Computed values

Q: What does PET-OMat-S (machine-learned potential) give for Ti2FeIr2PdTl2 (P-4m2)?
A: The elastic modulus C44 is 78.73 GPa, the VRH Poisson's ratio is 0.328, the polycrystalline longitudinal elastic wave velocity v_l is 4.312 km/s, the polycrystalline shear wave velocity is 2.184 km/s and the elastic-constant Debye temperature T_D is 288.3 K.

Task: estimate the PET-OMat-S (machine-learned potential) result for rhombohedral MnCr₂TiSe₆ (R3, No. 146).
Answer: elastic modulus C44 41.67 GPa, VRH Poisson's ratio 0.281, polycrystalline longitudinal elastic wave velocity v_l 4.358 km/s, polycrystalline shear wave velocity 2.406 km/s and elastic-constant Debye temperature T_D 290.6 K

Task: estimate the PET-OMat-S (machine-learned potential) result for hexagonal Ti₄NiGaN₂ (P6̄m2, No. 187).
Answer: elastic modulus C44 76.42 GPa, VRH Poisson's ratio 0.279, polycrystalline longitudinal elastic wave velocity v_l 6.872 km/s, polycrystalline shear wave velocity 3.802 km/s and elastic-constant Debye temperature T_D 542.9 K

Q: What does PET-OMat-S (machine-learned potential) give for W3Se4 (P63/m)?
A: The elastic modulus C44 is 40.70 GPa, the VRH Poisson's ratio is 0.246, the polycrystalline longitudinal elastic wave velocity v_l is 3.506 km/s, the polycrystalline shear wave velocity is 2.034 km/s and the elastic-constant Debye temperature T_D is 243.4 K.

Q: What does MACE-MPA-0 (machine-learned potential) give for hexagonal Cu₂InGaO₄ (P6̄m2, No. 187)?
A: The elastic modulus C44 is 27.69 GPa, the VRH Poisson's ratio is 0.346, the polycrystalline longitudinal elastic wave velocity v_l is 5.579 km/s, the polycrystalline shear wave velocity is 2.705 km/s and the elastic-constant Debye temperature T_D is 385.4 K.

Task: estimate the PET-OMat-S (machine-learned potential) result for tetragonal MnFe₃Co (I4mm, No. 107).
Answer: elastic modulus C44 110.7 GPa, VRH Poisson's ratio 0.235, polycrystalline longitudinal elastic wave velocity v_l 5.511 km/s, polycrystalline shear wave velocity 3.244 km/s and elastic-constant Debye temperature T_D 475.4 K

Task: estimate the MACE-MPA-0 (machine-learned potential) result for tetragonal MnPd₂Ga (I4/mmm, No. 139).
Answer: elastic modulus C44 76.79 GPa, VRH Poisson's ratio 0.361, polycrystalline longitudinal elastic wave velocity v_l 4.636 km/s, polycrystalline shear wave velocity 2.163 km/s and elastic-constant Debye temperature T_D 294.4 K

Q: What does PET-OMat-S (machine-learned potential) give for VCuCd2 (P4/mmm) (on the lattice of VCuGa2) (remark: doubtful: a control may not isolate what it is meant to, or may not be quite as described)?
A: The elastic modulus C44 is 138.5 GPa.